{"formula": "ordered In0.75Al0.25As", "sg": "P-43m, No. 215", "case": "substitutional Ni on the Al site, an ordered alloy", "xc": "r2SCAN+rVV10 with HSE06 band edges", "remark": "spin-orbit coupling matters here, and is left out; less sure for a partly filled d or f shell; this method missed its lab check", "transition level above valence band (0/-1) [eV]": 0.56, "transition level below conduction band (0/-1) [eV]": 0.48}
{"formula": "gaseous CF", "case": "name: carbon monofluoride", "xc": "ωB97M-V//ωB97X-D3(BJ)", "remark": "not checked against measurements", "vertical ionization energy [eV]": 9.54, "vertical electron affinity [eV]": 0.14, "anion vertical detachment energy [eV]": 0.85}
{"formula": "SiHI3* → SiHI2* + I* on the Si-terminated NiSi2(111) surface", "xc": "r2SCAN+rVV10//rev-vdW-DF2", "remark": "the same calculation in rev-vdW-DF2 missed its lab check; the saddle is mainly another motion than the bond's breaking", "activation barrier from the adsorbed reactant [eV]": 0.37, "energy of the transition state relative to the gas-phase reactant [eV]": -0.32}
{"formula": "β-Si3N4", "case": "substitutional As on the N site, on the N site with 3 Si neighbours at a mean 1.74 Å, net spin 1 μB at charge +1 and 0 μB at charge 0, in a metastable form at charge +1", "xc": "DD-r2SCAN", "remark": "one charge is never the lowest (negative U); such values missed their lab check", "vertical emission energy if radiative (electron capture at charge +1) [eV]": 4.06, "vertical photoionization energy (electron release from charge 0) [eV]": 6.63, "vertical emission energy if radiative (hole capture at charge 0) [eV]": 0.32, "vertical photoionization energy (hole release from charge +1) [eV]": 2.89}
{"formula": "bixbyite In2O3", "sg": "Ia-3", "case": "Co on In's site, in its lowest form at each charge", "xc": "hybrid DFT (HSE06)", "remark": "the supercell may bias an open shell's anisotropy; not checked against measurements", "transition level above the valence band top at a hydrostatic volume change of -1.5% (+1/0) [eV]": 0.974, "transition level above the valence band top at a hydrostatic volume change of +1.5% (+1/0) [eV]": 0.840, "transition level above the valence band top at -2% biaxial strain in the (001) plane in the most favourable orientation (+1/0) [eV]": 0.944, "transition level above the valence band top at +2% biaxial strain in the (001) plane in the most favourable orientation (+1/0) [eV]": 0.766, "transition level above the valence band top at -1% strain under uniaxial stress along [110] in the most favourable orientation (+1/0) [eV]": 0.917, "transition level above the valence band top at +1% strain under uniaxial stress along [110] in the most favourable orientation (+1/0) [eV]": 0.893}
{"formula": "*C2H4 + *O → *CH2CH + *OH on W(110)", "xc": "harmonic transition-state theory on optB88-vdW//rev-vdW-DF2", "remark": "the same calculation in rev-vdW-DF2 missed its lab check on barriers", "log10 of the forward rate constant in s⁻¹ (200 °C, per site at unit coverages)": -1.5, "log10 of the forward rate constant in s⁻¹ (300 °C, per site at unit coverages)": 1.1, "log10 of the forward rate constant in s⁻¹ (400 °C, per site at unit coverages)": 3.0, "log10 of the backward rate constant in s⁻¹ (300 °C, per site at unit coverages)": 6.7}
{"formula": "amorphous In-Ga-Zn oxide (In:Ga:Zn = 1:1:2)", "case": "O atom (bonded to 2 In and 1 Ga; 1.81 Å from the defect) at interstitial H (charge +1; as a hydroxyl; nearest metals Zn at 2.3 Å, Zn at 2.6 Å, Zn at 2.6 Å, In at 2.7 Å and In at 2.8 Å)", "xc": "DFT (r2SCAN)", "remark": "such values missed their lab check; a learned potential made the glass", "quadrupole coupling C_Q of ¹⁷O [MHz]": 4.55, "field-gradient asymmetry η": 0.68}
{"formula": "N on an inner site of S in free-standing monolayer TiS3", "xc": "hybrid DFT (HSE06)", "remark": "a lower bound, as the guest's own compounds aren't counted; not checked against measurements", "formation energy when neutral (Ti-rich, with N from N2 gas) [eV]": 1.14, "formation energy when neutral (S-rich, with N from N2 gas) [eV]": 2.64}
{"formula": "decomposition of adsorbed cyclo[CCHCH2CH2CHCHCHCH] to adsorbed cyclo[CCHCH2CHCHCHCHCH] and adsorbed H on Si-terminated IrSi(011) (cell axes b < a < c)", "xc": "harmonic transition-state theory on r2SCAN+rVV10//rev-vdW-DF2", "remark": "the same calculation in rev-vdW-DF2 missed its lab check on barriers", "log10 of the forward rate constant in s⁻¹ (200 °C)": 2.8, "log10 of the forward rate constant in s⁻¹ (300 °C)": 4.8, "log10 of the forward rate constant in s⁻¹ (400 °C)": 6.1, "log10 of the backward rate constant in s⁻¹ (300 °C, per site at unit coverages)": 2.3}
{"formula": "bare Cu(111) substrate", "case": "ordered monolayer of the thiol C11H24S (R-SH → RS* + ½ H2, R = undecyl), 4.55 molecules per nm², 1 per cell", "xc": "rev-vdW-DF2", "remark": "this kind of calculation missed its lab check; without the metal adatoms that real thiolates bind; such tilts were far too large", "tilt of the tails from the surface normal [degrees]": 38}
{"formula": "gas-phase reaction In(nacnac)3 → In(nacnac)2 + nacnac", "case": "nacnac: N,N'-dimethyl-2,4-pentanediiminato", "xc": "r2SCAN-D4//PBE0-D3(BJ)", "remark": "not checked against measurements", "bond dissociation enthalpy at 298 K [kJ/mol]": 322.4}
{"formula": "the gas-phase protolysis IrF6 + HI → IrF5I + HF", "xc": "transition-state theory with Eckart tunneling on r2SCAN-D4//ωB97X-D3(BJ)", "remark": "the same calculation in ωB97M-V missed its lab check on rates; overstated, as the saddle lies below the reactants; strong spin-orbit coupling is left out", "log10 of the rate constant in cm³ molecule⁻¹ s⁻¹ (100 °C, high-pressure limit)": -19.7, "log10 of the rate constant in cm³ molecule⁻¹ s⁻¹ (200 °C, high-pressure limit)": -17.9, "log10 of the rate constant in cm³ molecule⁻¹ s⁻¹ (300 °C, high-pressure limit)": -16.8, "log10 of the rate constant in cm³ molecule⁻¹ s⁻¹ (400 °C, high-pressure limit)": -16.0}
{"formula": "bare Ag(111) substrate", "case": "ordered monolayer of the carboxylic acid C19H38O2 (R-COOH → RCOO* + ½ H2, R = octadecyl), 4.63 molecules per nm², 1 per cell", "xc": "BEEF-vdW on rev-vdW-DF2 geometries", "remark": "this kind of calculation missed its lab check; such changes were mostly too negative", "change in work function on coating [eV]": -0.26}
{"formula": "*CH3C(C)CHC(CH2)CH3 + *O → *CH3C(C)CHC(CH)CH3 + *OH on Ru(0001)", "xc": "rev-vdW-DF2", "remark": "this method missed its lab check", "activation barrier from the separately adsorbed reactants [eV]": 1.49}
{"formula": "CaF2", "sg": "Fm-3m, No. 225", "case": "substitutional In on the Ca site, in the growth that favours it most, with chemical potentials relative to the elements of 0 eV for In and -5.21 eV for Ca", "xc": "r2SCAN with HSE06 band edges", "remark": "an unsure finite-size correction; not checked against measurements", "formation energy with Fermi level at valence band top (charge -3) [eV]": 25.42}
{"formula": "aqueous conversion of [Ce(H2PO4)(H2O)8]³⁺ (tricapped trigonal prismatic, singlet, ligand bound by 1 phosphoryl O, protonated at phosphoryl O ×2) to [Ce(H3PO4)(OH)(H2O)6]³⁺ (square antiprismatic, singlet, ligand bound by 1 phosphoryl O, protonated at phosphoryl O ×3)", "case": "balanced by liquid water; ligand, in any protonation state: phosphate", "xc": "r2SCAN-D4/SMD//B3LYP-D4 with no outer waters", "remark": "not checked against measurements", "standard Gibbs energy change at 25 °C [kJ/mol]": 3.1}
{"formula": "amorphous SiO2 with an OH coverage of 4.1 nm⁻²", "case": "etch step (*O)2SiF2 + HCl(g) + H2O(g) → (*O)SiClF2 + *OH + H2O(g) (HCl breaking the Si-O back bond, with H2O as the proton's relay; once the site has reacted with 1 HF), at a site where one Si atom starts bonded to F at 1.57, F at 1.58, O at 1.59, O at 1.61 Å, 1.45 nm² cell", "xc": "r2SCAN+rVV10", "remark": "one patch of a glass that a learned potential made; one site of one small amorphous model; the surface is metastable, as it has a lower form", "length of the new Si-Cl bond in the product [Å]": 2.02, "length of the new O-H bond in the product [Å]": 0.97}
{"formula": "clean P-terminated Si(001)-(2×1)", "case": "neutral C atom on Si's site, 2.36 nm² cell", "xc": "RPBE//r2SCAN+rVV10", "remark": "r2SCAN+rVV10 missed its lab check", "segregation energy from the ninth atomic layer to the second atomic layer (negative if favourable) [eV]": 0.84, "segregation energy from the ninth atomic layer to the third atomic layer (between the dimer rows) (negative if favourable) [eV]": 0.79, "segregation energy from the ninth atomic layer to the third atomic layer (under a dimer row) (negative if favourable) [eV]": -1, "segregation energy from the ninth atomic layer to the fourth atomic layer (between the dimer rows) (negative if favourable) [eV]": 0.46, "segregation energy from the ninth atomic layer to the fourth atomic layer (under a dimer row) (negative if favourable) [eV]": -0.59, "segregation energy from the ninth atomic layer to the sixth atomic layer (negative if favourable) [eV]": -0.03}
{"formula": "dimer-reconstructed Ge(100)-(2×1) surface with each dimer atom capped by one Cl", "case": "etch step (*Ge)GeCl3 → *GeCl + GeCl2(g) (GeCl2 leaving; once the site has reacted with 2 Cl2), 1.28 nm² cell", "xc": "RPBE//r2SCAN+rVV10", "remark": "not checked against measurements; includes the strain of a crowded layer", "reaction energy (to the adsorbed products, before desorption) [eV]": -0.71}
{"formula": "oxygen vacancy in amorphous InGaZnO4 (cooling rate 270 K/ps)", "case": "168-atom sample no. 6", "xc": "DD-PBE0 + transition-state theory with r2SCAN prefactors", "remark": "a learned potential made the glass; not checked against measurements", "activation energy of the defect's diffusivity (charge +2, 100 to 400 °C) [eV]": 1.31, "log10 of the diffusivity's Arrhenius prefactor in cm²/s (charge +2, 100 to 400 °C)": -1.2}
{"formula": "gaseous OsH4", "case": "name: osmium tetrahydride", "xc": "binary-encounter-Bethe (BEB) theory on Hartree-Fock orbitals with an ωB97M-V threshold", "remark": "not checked against measurements; Hartree-Fock's electronic state may differ from DFT's", "electron-impact ionization rate coefficient (Maxwellian electrons, kT = 2 eV) [m³/s]": 3.4e-16, "electron-impact ionization rate coefficient (Maxwellian electrons, kT = 3 eV) [m³/s]": 2.4e-15, "electron-impact ionization rate coefficient (Maxwellian electrons, kT = 5 eV) [m³/s]": 1.4e-14, "electron-impact ionization rate coefficient (Maxwellian electrons, kT = 10 eV) [m³/s]": 6.5e-14}
{"formula": "zinc blende Zn0.67Mg0.33O with uncompensated vacancies on 2.08% of the O sites", "case": "stress-free, one quasi-random Zn32Mg16O47 cell", "xc": "r2SCAN+rVV10", "remark": "not checked against measurements", "energy relative to the wurtzite phase [meV per formula unit]": 26.7}
{"formula": "Ba3Pb5", "sg": "Cmcm, No. 63", "case": "r2SCAN structure, axes b < a < c", "xc": "hybrid DFT (HSE06)", "mean Fermi velocity [×10⁵ m/s]": 4.25}
{"formula": "SiCl4 on the fluorinated α-Al2O3 (1-102) face with 8.2 on-top F and 8.2 bridging F per square nanometre", "case": "coverage 0.82 per nm², intact", "xc": "r2SCAN+rVV10", "remark": "the surface is metastable, as it has a lower form; at best metastable, as a reacted form is lower in r2SCAN+rVV10", "net Bader charge on the adsorbate [e]": 0.08, "vacuum level shift on adsorption [eV]": -1.06}
{"formula": "gas-phase dissociation ZrF2(NMe2)2⁺ → ZrF2(NMe2) + NMe2⁺", "xc": "ωB97M-V//ωB97X-D3(BJ)", "remark": "not checked against measurements; a ground state's spin is unsure; the ion is taken intact, though it has a lower isomer", "dissociation energy at 0 K [eV]": 4.91}
{"formula": "Ir(100) with an adlayer of Al atoms", "case": "1.19 nm² cell", "xc": "r2SCAN+rVV10//rev-vdW-DF2", "remark": "not checked against measurements", "mean formation energy per adsorbate (0.8 per nm², against Al(s)) [eV]": -2.27, "mean formation energy per adsorbate (3.4 per nm², against Al(s)) [eV]": -2.21, "mean formation energy per adsorbate (5.0 per nm², against Al(s)) [eV]": -2.19, "mean formation energy per adsorbate (6.7 per nm², against Al(s)) [eV]": -2.19, "mean formation energy per adsorbate (8.4 per nm², against Al(s)) [eV]": -2.00, "mean formation energy per adsorbate (10.1 per nm², against Al(s)) [eV]": -1.85}
{"formula": "Hf in place of one Al atom 2.5 Å below the Al/Sc-terminated Al3Sc(111) surface", "xc": "rev-vdW-DF2", "remark": "this method missed its lab check on pure metals", "substitution energy (Hf taken from solid Hf, Al returned to solid Al) [eV]": 1.03, "segregation energy (from the like site 4.9 Å deep, negative if this site is favored) [eV]": -0.15}
{"formula": "the aqueous cleavage of the Si-N bond of SiF3-N(SiH3)2 (a cluster model of silicon nitride) by water (helped by F⁻)", "case": "3 further explicit waters, etchant at 1 mol/L, associative path", "xc": "ωB97M-V/C-PCM//B3LYP-D4", "remark": "this method missed its lab check; ωB97M-V's Si-N barriers are far below those from measured etch rates", "Gibbs energy barrier at 25 °C (largest rise from the reactants or any minimum reached first, even off the path) [kJ/mol]": 62.5, "log10 of the Eyring rate per bond in s⁻¹ (25 °C, 1 mol/L of etchant)": 1.8}
{"formula": "interstitial O2 molecule in a-InGaZnO of composition In:Ga:Zn = 1:3:2", "case": "at a site beside a void where it rests at charge 0 as a triplet O2 molecule, with O bonded to no metal, and O bonded to no metal", "xc": "hybrid DFT (HSE06)", "remark": "a learned potential made the glass; not checked against measurements, and a related check on crystals missed; one site in one model", "transition level below conduction band (0/-2) [eV]": 0.73, "transition level below conduction band (0/-1) [eV]": 0.72, "transition level below conduction band (-1/-2) [eV]": 0.73}
{"formula": "4H-SiC", "case": "substitutional N on the C site neighboring H in an interstitial position, 4H polytype, charge +1, spin 1/2, on the quasi-cubic site of C, about Cs symmetry, nucleus: Si with 4 C at 1.88 to 1.90 Å, 3.94 Å from the atom with the most spin, mean of 2 alike", "xc": "PBEsol on HSE06 geometries", "remark": "this charge is never the stable one", "net spin on the atom (in its Voronoi cell) [electrons]": 0.021}
{"formula": "gas-phase dissociative electron attachment e⁻ + Si(nPr)Cl3 → Si(nPr)Cl2 + Cl⁻", "xc": "ωB97M-V//ωB97X-D3(BJ)", "remark": "not checked against measurements", "thermochemical threshold energy at 0 K [eV]": 1.30}
{"formula": "reaction RhCp(CO)2(g) + 2 Al(CH3)3(g) → RhAl(s) + AlCp(g) + 2/3 CH2CHCCH(g) + 2 CO(g) + H2(g) + 10/3 CH4(g)", "xc": "RPBE//rev-vdW-DF2", "remark": "this method missed its lab check, putting depositions too far uphill", "electronic reaction energy [eV]": 0.48, "reaction free energy with each gas at 1 bar (200 °C) [eV]": -2.36, "reaction free energy with each gas at 1 bar (300 °C) [eV]": -2.90, "reaction free energy with each gas at 1 bar (400 °C) [eV]": -3.42}